Sr₃Sc₄O₉ (R-3); rigid-ion Morse (force field); G_Hill: 66.33 GPa; Young's modulus (Voigt–Reuss–Hill average): 170.9 GPa; C11: 231.8 GPa; C12: 97.52 GPa; C13: 71.20 GPa; C33: 267.7 GPa
CaAuRuSi₂ (I-4m2); MACE-MPA-0 (machine-learned potential); G_Hill: 47.19 GPa; Young's modulus (Voigt–Reuss–Hill average): 124.3 GPa; C11: 166.6 GPa; C12: 73.67 GPa; C13: 90.31 GPa; C33: 177.8 GPa
RbRhTe₂ (R-3m); SevenNet-0 (machine-learned potential); G_Hill: 12.43 GPa; Young's modulus (Voigt–Reuss–Hill average): 33.81 GPa; C11: 66.28 GPa; C12: 35.90 GPa; C13: 29.54 GPa; C33: 47.98 GPa
Li2RaGeSe4 (I-42m); PET-MAD-S 1.6 (machine-learned potential); G_Hill: 15.47 GPa; Young's modulus (Voigt–Reuss–Hill average): 41.11 GPa; C11: 57.62 GPa; C12: 30.11 GPa; C13: 32.52 GPa; C33: 53.55 GPa
TiPtAg (P4/nmm); MACE-MPA-0 (machine-learned potential); G_Hill: 49.70 GPa; Young's modulus (Voigt–Reuss–Hill average): 133.7 GPa; C11: 183.8 GPa; C12: 160.7 GPa; C13: 99.93 GPa; C33: 205.3 GPa
HgZnSSe (R3m); DFT (PBEsol); G_Hill: 20.46 GPa; Young's modulus (Voigt–Reuss–Hill average): 55.20 GPa; C11: 88.49 GPa; C12: 43.27 GPa; C13: 43.98 GPa; C33: 112.1 GPa
Ba2Ra4As3I3 (P-1); PET-MAD-S 1.6 (machine-learned potential); G_Hill: 9.94 GPa; Young's modulus (Voigt–Reuss–Hill average): 25.87 GPa; highest Γ-point phonon frequency of the simulation cell: 142.2 cm^-1; alloy formation enthalpy from the R-3m parent compounds Ra₂AsI and Ba₂AsI: -30.47 meV atom⁻¹; ν_H: 0.302; polycrystalline longitudinal sound velocity: 2.533 km/s
TaNbCo₄B₄ (Cmmm); PET-OMat-S (machine-learned potential); G_Hill: 157.1 GPa; Young's modulus (Voigt–Reuss–Hill average): 395.6 GPa; highest Γ-point phonon frequency of the simulation cell: 632.4 cm^-1; alloy formation enthalpy from the I4/mmm parent compounds NbCo₂B₂ and TaCo₂B₂: 0.494 meV atom⁻¹; ν_H: 0.259; polycrystalline longitudinal sound velocity: 7.138 km/s
Cd₂ZnSeTe₂ (I-4m2); Stillinger-Weber (force field); G_Hill: 22.57 GPa; Young's modulus (Voigt–Reuss–Hill average): 58.67 GPa; C11: 82.40 GPa; C12: 28.02 GPa; C13: 36.22 GPa; C33: 72.96 GPa
RbLiTa₂O₆ (Pmm2); PET-MAD-S 1.6 (machine-learned potential); G_Hill: 83.92 GPa; Young's modulus (Voigt–Reuss–Hill average): 211.0 GPa; ν_H: 0.257; polycrystalline longitudinal sound velocity: 6.011 km/s; polycrystalline transverse sound velocity: 3.436 km/s; θ_D from elastic constants: 485.2 K
GaAlBAs₃ (P3m1); WC; G_Hill: 48.88 GPa; Young's modulus (Voigt–Reuss–Hill average): 122.6 GPa; C11: 144.7 GPa; C12: 46.18 GPa; C13: 43.91 GPa
Na2InAlS4 (I-4); PET-OMAD-S (machine-learned potential); G_Hill: 7.74 GPa; Young's modulus (Voigt–Reuss–Hill average): 21.39 GPa; C11: 66.18 GPa; C12: 27.65 GPa; C13: 30.94 GPa; C33: 25.51 GPa
WAlS4 (C2/m); PET-MAD-S 1.6 (machine-learned potential); G_Hill: 43.64 GPa; Young's modulus (Voigt–Reuss–Hill average): 104.6 GPa; ν_H: 0.198; polycrystalline longitudinal sound velocity: 4.826 km/s; polycrystalline transverse sound velocity: 2.962 km/s; θ_D from elastic constants: 365.6 K
Ga₂Se₅ (C2/m); MACE-MPA-0+D3(BJ) (machine-learned potential); G_Hill: 10.97 GPa; Young's modulus (Voigt–Reuss–Hill average): 28.18 GPa; ν_H: 0.285
RuWP₂ (P6₃/mmc); PET-OMat-S (machine-learned potential); G_Hill: 56.03 GPa; Young's modulus (Voigt–Reuss–Hill average): 154.5 GPa; C11: 233.7 GPa; C12: 214.2 GPa; C13: 149.0 GPa; C33: 444.4 GPa
Ti₂AgCuAl₂ (P-6m2); EAM (force field) (remark: doubtful: it relaxed to a cell whose proportions differ from the given one's by over 8%); G_Hill: 20.86 GPa; Young's modulus (Voigt–Reuss–Hill average): 57.92 GPa; C11: 117.8 GPa; C12: 73.72 GPa; C13: 54.16 GPa; C33: 185.9 GPa
AlRh₆Si₄ (P-6m2); PET-MAD-S 1.6 (machine-learned potential); G_Hill: 65.16 GPa; Young's modulus (Voigt–Reuss–Hill average): 176.6 GPa; C11: 298.1 GPa; C12: 146.2 GPa; C13: 182.4 GPa; C33: 221.9 GPa
Pb₃ZnSe₂Te₂ (R-3m); GFN1-xTB (tight binding); G_Hill: 13.15 GPa; Young's modulus (Voigt–Reuss–Hill average): 37.24 GPa; C11: 83.82 GPa; C12: 66.36 GPa; C13: 64.69 GPa; C33: 108.5 GPa
Hg₂Zn₃SSe₄ (R3m); PET-OMat-S (machine-learned potential); G_Hill: 21.13 GPa; Young's modulus (Voigt–Reuss–Hill average): 55.62 GPa; C11: 81.23 GPa; C12: 34.58 GPa; C13: 31.81 GPa; C33: 95.31 GPa
ordered InTe₀.₅Se₀.₅ (P4mm); MACE-MPA-0 (machine-learned potential); G_Hill: 11.33 GPa; Young's modulus (Voigt–Reuss–Hill average): 30.03 GPa; C11: 61.36 GPa; C12: 36.66 GPa; C13: 23.49 GPa; C33: 22.51 GPa
ZnN₆ (C2); PET-OMat-S (machine-learned potential); G_Hill: 5.75 GPa; Young's modulus (Voigt–Reuss–Hill average): 15.05 GPa; ν_H: 0.308; polycrystalline longitudinal sound velocity: 3.006 km/s; polycrystalline transverse sound velocity: 1.583 km/s; θ_D from elastic constants: 211.6 K
Zn₄SSeTe₂ (P-42m); Stillinger-Weber (force field); G_Hill: 32.84 GPa; Young's modulus (Voigt–Reuss–Hill average): 86.93 GPa; C11: 121.8 GPa; C12: 73.37 GPa; C13: 62.61 GPa; C33: 103.6 GPa
Cu₂MgTiS₂Se₂ (Fmm2); PET-OMat-S+D3(BJ) (machine-learned potential); G_Hill: 15.18 GPa; Young's modulus (Voigt–Reuss–Hill average): 42.62 GPa; ν_H: 0.404; polycrystalline longitudinal sound velocity: 4.715 km/s; polycrystalline transverse sound velocity: 1.892 km/s; θ_D from elastic constants: 232.6 K
PtSe (P4₂/mmc); PET-OMAD-S (machine-learned potential); G_Hill: 18.01 GPa; Young's modulus (Voigt–Reuss–Hill average): 51.13 GPa; C11: 145.1 GPa; C12: 45.86 GPa; C13: 103.5 GPa; C33: 246.7 GPa